| formula | space group | method | shear modulus–atomic spacing product normalised to the RPA surface energy γ_RPA |
|---|---|---|---|
| YAg2 | No. 139 | derived from r²SCAN, and from the RPA on the lowest face (on RPBE's orbitals, with r²SCAN's relaxation) | 7.12 |
| HfNiAu | No. 107 | derived from r²SCAN, and from the RPA on the lowest face (on RPBE's orbitals, with r²SCAN's relaxation) | 8.42 |
| HoCd | Pm-3m | derived from r²SCAN, and from the RPA on the lowest face (on RPBE's orbitals, with r²SCAN's relaxation) | 7.45 |
| CaGe | No. 63 | derived from r²SCAN, and from the RPA on the lowest face (on RPBE's orbitals, with r²SCAN's relaxation) | 17.4 |
| LaCu2Ga3 | No. 191 | derived from r²SCAN, and from the RPA on the lowest face (on RPBE's orbitals, with r²SCAN's relaxation) | 11.2 |
| Y2CuGe | No. 38 | derived from r²SCAN, and from the RPA on the lowest face (on RPBE's orbitals, with r²SCAN's relaxation) | 13.5 |
| beta-MoB | - | derived from r²SCAN, and from the RPA on the lowest face (on RPBE's orbitals, with r²SCAN's relaxation) | 15.4 |
| MgB | R-3m | derived from r²SCAN, and from the RPA on the lowest face (on RPBE's orbitals, with r²SCAN's relaxation) | 15.3 |